* a-Ga2O3, Ga atom (neighbours O at 1.78, 1.79 and 1.94 Å; nearest metal Ga at 2.70 Å; 1.83 Å from the defect) with the most spin in its sphere at an O vacancy with one H 2.1 Å away (charge 0; as H on metal; the missing O was bonded to 3 Ga; the metals nearest to the vacant site are Ga at 1.1 Å, Ga at 1.8 Å, Ga at 3.0 Å, Ga at 3.5 Å and Ga at 3.7 Å): HSE06 on r2SCAN geometries (remark: not checked against measurements; a learned potential made the glass; this method's Ga and In couplings were 30 to 70% too small in two measured radicals; the isotropic part lacks core polarization; this form is never the stable one in HSE06) isotropic hyperfine parameter for ⁶⁹Ga 1015 MHz, smallest-magnitude ⁶⁹Ga A-tensor principal value 950 MHz, intermediate-magnitude ⁶⁹Ga A-tensor principal component 958 MHz, largest-magnitude principal value of the ⁶⁹Ga hyperfine tensor 1138 MHz
* amorphous Ga-Zn oxide (Ga:Zn = 2:1), Ga atom (neighbours O at 1.82, 1.85 and 1.88 Å; nearest metal Ga at 2.91 Å; 1.63 Å from the defect) with the most spin in its sphere at an O vacancy (charge +1; the missing O was bonded to 3 Ga; nearest metals Ga at 1.6 Å, Ga at 2.1 Å, Ga at 2.2 Å, Ga at 3.1 Å and Zn at 3.3 Å): HSE06 on r2SCAN geometries (remark: not checked against measurements; a learned potential made the glass; this method's Ga and In couplings were 30 to 70% too small in two measured radicals; the isotropic part lacks core polarization; this form is never the stable one in HSE06) isotropic hyperfine parameter for ⁶⁹Ga 2216 MHz, smallest-magnitude ⁶⁹Ga A-tensor principal value 2135 MHz, intermediate-magnitude ⁶⁹Ga A-tensor principal component 2137 MHz, largest-magnitude principal value of the ⁶⁹Ga hyperfine tensor 2376 MHz